[RPBE//rev-vdW-DF2] elementary step SiClI* → SiCl* + I* at the Co/Si-terminated (100) surface of CoSi (remark: not checked against measurements): ΔE_rxn (species adsorbed separately) = 0.00 eV
[PBE0-D3(BJ)] gaseous [GeF2]2: magnitude of the dipole moment = 0.02 D, energy of the highest-lying occupied molecular orbital = -8.55 eV, calculated HOMO/LUMO gap, ΔE_H-L = 6.62 eV, E_ZPE = 23.0 kJ/mol, S°(298 K) = 375 J/(mol K), harmonic IR peak position of the most intense band = 400 cm⁻¹
[DFT-PBEsol] Ag (Fm-3m), adsorbed atomic S on the (111) surface, unreconstructed, with the B step (close-packed, with a triangular microfacet), on the vicinal (332) surface with terraces 13.2 Å wide, one S per 8.6 Å of step, with S at the step, in an fcc hollow, bonded to 2 Ag of the step's edge and 1 Ag of the terrace (remark: not checked against measurements): energy relative to the most stable terrace site = -0.12 eV
[HSE06 + Boltzmann transport with a constant mean free path] In4PbBi3 (I4/mcm), r2SCAN structure (remark: the same calculation in r2SCAN missed its lab check; without dispersion, so weakly bound layers or chains may lie too far apart; so anisotropic that a polycrystal's value can lie far from the mean): ordinary low-field Hall coefficient R_H for B ∥ a at 295 K (negative for electrons) = 12.6 ×10⁻¹⁰ m³/C, ordinary Hall coefficient R_0 in the low-field limit (T = 295 K, H ∥ c, negative for electrons) = 3.81 ×10⁻¹⁰ m³/C, ordinary Hall coefficient R_0 in the weak-field limit at 295 K, averaged over directions (negative for electron-like carriers) = 9.70 ×10⁻¹⁰ m³/C